| formula | space group | theory | result |
|---|---|---|---|
| Cs2BeGeO4 | #70 | r2SCAN | electron mass (along a) 0.40 m_e; electron mass (along b) 0.41 m_e; electron mass (along c) 0.49 m_e |
| ZnMn2GeO6 | #146 | r2SCAN+U | electron mass (in the ab plane) 2.0 m_e; electron mass (along c) 1.7 m_e |
| LiAgPb2Br6 | #146 | r2SCAN+rVV10 | electron mass (in the ab plane) 1.4 m_e; electron mass (along c) 1.6 m_e |
| Ag9BS6 | #1 | r2SCAN | electron mass (at 14° from [111]) 0.15 m_e; electron mass (at 14° from [01−1]) 0.19 m_e; electron mass (at 10° from a) 0.21 m_e |